In₂AlGaO₆ (R3) by MACE-MPA-0 (machine-learned potential) -> incompressibility 168 GPa